Computed values

With r²SCAN, we obtain for CsPbBr2Cl (P4/mmm) a crystal density of 4.430 g/cm3, an avg. NN distance rNN of 3.144 Å, a lattice parameter a of 5.955 Å, a lattice parameter c of 5.659 Å, an average distance from Cl to its 2 nearest neighbors of 2.829 Å and an average distance from Br to its 2 nearest neighbors of 2.978 Å. Calculations on a two-dimensional (2D) nanosheet of CuSnO2 (P4mm, tetragonal) (layer count 4) with rev-vdW-DF2 (remark: doubtful) yield a density of states within about 0.2 eV of the Fermi energy of 0.331 states/eV per atom. Calculations on CuAg3Br4 (P-43m, cubic) with PW91 yield a reciprocal of the direction-averaged inverse hole effective mass of 0.630 m_e. Calculations on Cu2WP2Cl2 (Fmm2, orthorhombic) with r²SCAN+SOC yield a CBM effective mass of 1.23 m_e. With PET-MAD-S 1.6+D3(BJ) (machine-learned potential), we obtain for TiS3 (P21/m, monoclinic) a Voigt–Reuss–Hill shear modulus of 25.42 GPa, an E_VRH of 63.28 GPa and a Poisson's ratio from the Hill-averaged bulk and shear moduli of 0.244. With r²SCAN, we obtain for oxygen-site phosphorus in a sheet of SnO2 (12.5% P substitution) a thickness between the outermost atoms of 2.822 Å and a relative variation of the area per atom of 2.661 %. Calculations on a sheet of MgPb3I8 (P2/m) (1 layer) with HSE06@PBE yield an E_vac − E_CBM of 3.3 eV. Calculations on Si5GeC6 (P31m) with PBEsol yield a frequency of the highest optical mode at Γ in the computed cell of 842.3 cm^-1 and a formation energy referenced to the P63mc phases of SiC and GeC of 1.961 meV atom⁻¹.